GaZr5 (#65) by LDA (VWN) (remark: doubtful: the average over energy may be far from the value at the Fermi level itself, and can even change the other way) -> density of states within about 0.2 eV of the Fermi level 1.127 states/eV per atom
BaRh2Sn (#166) by r²SCAN -> density of states within about 0.2 eV of the Fermi level 0.686 states/eV per atom, mean Fermi velocity 4.215 10⁵ m/s, Drude plasma energy (mean over directions) 4.321 eV, Drude plasma energy (in the basal plane) 5.207 eV, Drude plasma energy (along c) 1.334 eV, resistivity times mean free path, ρλ (mean over directions) 14.05 10⁻¹⁶ Ω m²
Cu2Ni (#139) by PBEsol -> density of states within about 0.2 eV of the Fermi level 0.671 states/eV per atom, mean Fermi velocity 4.394 10⁵ m/s
NbTiZn2 (#123), ε_[100] = +1%, uniaxial by WC -> density of states within about 0.2 eV of the Fermi level 0.692 states/eV per atom, mean Fermi velocity 3.740 10⁵ m/s
BaLaSi2Zn2 (#164) by MS1 -> density of states within about 0.2 eV of the Fermi level 0.514 states/eV per atom
Au4ScZr3 (#107) by OFR2 -> density of states within about 0.2 eV of the Fermi level 0.607 states/eV per atom
Ca2PdZn2 (#71) by r2SCAN+SOC -> density of states within about 0.2 eV of the Fermi level 0.532 states/eV per atom
CuNiSrZn2 (#63) by HSE06 -> density of states within about 0.2 eV of the Fermi level 0.397 states/eV per atom
BPd2 (#58), ε_[001] = +1%, uniaxial by PBEsol -> density of states within about 0.2 eV of the Fermi level 0.271 states/eV per atom, energy relative to the unstrained cell 0.606 meV/atom, uniaxial stress, positive in tension 1.553 GPa
ordered Hf0.5Zr0.5TaSi (#107) by SCAN -> density of states within about 0.2 eV of the Fermi level 0.479 states/eV per atom
Mo2RuW3 (#123) by LDA -> density of states within about 0.2 eV of the Fermi level 0.933 states/eV per atom
HfMo3V4 (#123) by PBEsol+SOC -> density of states within about 0.2 eV of the Fermi level 1.242 states/eV per atom
GePt2Zn2 (#164) by MS1 (remark: doubtful: the cell isn't fully relaxed) -> density of states within about 0.2 eV of the Fermi level 0.333 states/eV per atom
GaLa4Mg3 (#166), at 3 gigapascals by vdW-DF2 -> density of states within about 0.2 eV of the Fermi level 1.008 states/eV per atom
AsBiSb2Y4 (#65), (001) biaxial strain, ε∥ = -3.6%, ε⊥ = 0 by optB88-vdW -> density of states within about 0.2 eV of the Fermi level 0.151 states/eV per atom, energy relative to the unstrained cell 39.43 meV/atom, mean in-plane stress, positive in tension -6.534 GPa
Ag2CuIn (#216) by PBEsol+D3 -> density of states within about 0.2 eV of the Fermi level 0.272 states/eV per atom, mean Fermi velocity 13.03 10⁵ m/s